Computed values

Compound, Functional, Remark, Result
cubic ZnS(110)/YCuS₂(100) heterostructure, r²SCAN+rVV10 with HSE06 band edges, -, valence band lineup (ZnS measured from YCuS₂) -0.570 eV; conduction band lineup (ZnS measured from YCuS₂) 0.182 eV
In₄Te₃(010)/YNiBi(110) heterostructure, r²SCAN+rVV10 with HSE06 band edges, -, valence band lineup (In₄Te₃ measured from YNiBi) -0.264 eV; conduction band lineup (In₄Te₃ measured from YNiBi) -0.0165 eV
SrAgP(0001)/BaF₂(111) heterostructure, r²SCAN+rVV10 with HSE06 band edges, -, valence band lineup (SrAgP measured from BaF₂) 7.79 eV; conduction band lineup (SrAgP measured from BaF₂) -0.0996 eV
"rhombohedral MoS₂(0001)/tetragonal GeO₂(100) heterostructure, lattice match 2", r²SCAN+rVV10 with HSE06 band edges, -, valence band lineup (MoS₂ measured from GeO₂) 3.37 eV; conduction band lineup (MoS₂ measured from GeO₂) 1.03 eV
"CuBSe₂(101)/Si(110) heterostructure, lattice match 2", r²SCAN+rVV10 with HSE06 band edges, -, valence band lineup (CuBSe₂ measured from Si) -0.110 eV; conduction band lineup (CuBSe₂ measured from Si) 1.12 eV
"CaMg₂Sb₂(0001)/SrMg₂Bi₂(0001) heterostructure, lattice match 2", r²SCAN+rVV10 with HSE06 band edges, -, valence band lineup (CaMg₂Sb₂ measured from SrMg₂Bi₂) -0.682 eV; conduction band lineup (CaMg₂Sb₂ measured from SrMg₂Bi₂) -0.0720 eV
P63/mmc MoTe2(0001) on Pnma LaYO3(110), r²SCAN+rVV10 with HSE06 band edges, -, valence band lineup (MoTe₂ measured from LaYO₃) 0.995 eV; conduction band lineup (MoTe₂ measured from LaYO₃) -4.15 eV
Bi₂Al₄O₉(100)/MoSe₂(0001) heterostructure, r²SCAN+rVV10 with HSE06 band edges, -, valence band lineup (Bi₂Al₄O₉ measured from MoSe₂) -0.376 eV; conduction band lineup (Bi₂Al₄O₉ measured from MoSe₂) 2.08 eV
P-3m1 PtS2(0001) on R-3m Bi2Se3(0001), r²SCAN+rVV10 with HSE06 band edges, -, valence band lineup (PtS₂ measured from Bi₂Se₃) -0.0489 eV; conduction band lineup (PtS₂ measured from Bi₂Se₃) 0.930 eV
"TiO₂(100) (P4₂/mnm)/MgTe₂O₅(010) heterostructure, lattice match 2", r²SCAN+rVV10 with HSE06 band edges, -, valence band lineup (TiO₂ measured from MgTe₂O₅) -1.45 eV; conduction band lineup (TiO₂ measured from MgTe₂O₅) -1.35 eV
hexagonal GaN(112̄0)/Ca₃Ti₂O₇(100) heterostructure, r²SCAN+rVV10 with HSE06 band edges, -, valence band lineup (GaN measured from Ca₃Ti₂O₇) 2.20 eV; conduction band lineup (GaN measured from Ca₃Ti₂O₇) 1.37 eV
SrHBr(001)/ZnSnSb₂(100) heterostructure, r²SCAN+rVV10 with HSE06 band edges, -, valence band lineup (SrHBr measured from ZnSnSb₂) -2.49 eV; conduction band lineup (SrHBr measured from ZnSnSb₂) 1.92 eV
K₂Pt(111)/BeO(0001)A heterostructure, r²SCAN+rVV10 with HSE06 band edges, -, valence band lineup (K₂Pt measured from BeO) 2.73 eV; conduction band lineup (K₂Pt measured from BeO) -5.04 eV
MgAl₂Se₄(0001)/RbTbSe₂(101̄4) heterostructure, r²SCAN+rVV10 with HSE06 band edges, 4f levels left out, valence band lineup (MgAl₂Se₄ measured from RbTbSe₂) -0.546 eV; conduction band lineup (MgAl₂Se₄ measured from RbTbSe₂) -1.13 eV
P-421m BaS3(100) on F-43m InP(111)B, r²SCAN+rVV10 with HSE06 band edges, -, valence band lineup (BaS₃ measured from InP) 0.0772 eV; conduction band lineup (BaS₃ measured from InP) 1.15 eV
P3m1 CuScS2(11-20) on R-3m NaLuS2(0001), r²SCAN+rVV10 with HSE06 band edges, -, valence band lineup (CuScS₂ measured from NaLuS₂) 0.300 eV; conduction band lineup (CuScS₂ measured from NaLuS₂) -1.10 eV
rhombohedral BaTiO₃(112̄0)/Bi₂MgO₆(110) heterostructure, r²SCAN+rVV10 with HSE06 band edges, -, valence band lineup (BaTiO₃ measured from Bi₂MgO₆) 0.260 eV; conduction band lineup (BaTiO₃ measured from Bi₂MgO₆) 2.86 eV
MgTe₂(100)/RuGe(100) heterostructure, r²SCAN+rVV10 with HSE06 band edges, -, valence band lineup (MgTe₂ measured from RuGe) -0.0782 eV; conduction band lineup (MgTe₂ measured from RuGe) 1.11 eV
P63/mmc MoTe2(0001) on Fm-3m ScN(100), r²SCAN+rVV10 with HSE06 band edges, -, valence band lineup (MoTe₂ measured from ScN) -0.626 eV; conduction band lineup (MoTe₂ measured from ScN) -0.341 eV
"SrF₂(111)/Sb₂TeSe₂(0001) heterostructure, lattice match 2", r²SCAN+rVV10 with HSE06 band edges, -, valence band lineup (SrF₂ measured from Sb₂TeSe₂) -4.53 eV; conduction band lineup (SrF₂ measured from Sb₂TeSe₂) 4.04 eV
orthorhombic SrZrO₃(010)/CaSe(100) heterostructure, r²SCAN+rVV10 with HSE06 band edges, -, valence band lineup (SrZrO₃ measured from CaSe) -2.61 eV; conduction band lineup (SrZrO₃ measured from CaSe) -0.153 eV
CdP₂(110)/LaCuOSe(101) heterostructure, r²SCAN+rVV10 with HSE06 band edges, -, valence band lineup (CdP₂ measured from LaCuOSe) 0.0595 eV; conduction band lineup (CdP₂ measured from LaCuOSe) -0.447 eV
BaO(100)/OsSb₂(010) heterostructure, r²SCAN+rVV10 with HSE06 band edges, -, valence band lineup (BaO measured from OsSb₂) -0.0958 eV; conduction band lineup (BaO measured from OsSb₂) 2.25 eV
ZnSe(110)/Sb₂AsS₂(201̄) heterostructure, r²SCAN+rVV10 with HSE06 band edges, -, valence band lineup (ZnSe measured from Sb₂AsS₂) -1.83 eV; conduction band lineup (ZnSe measured from Sb₂AsS₂) -0.0958 eV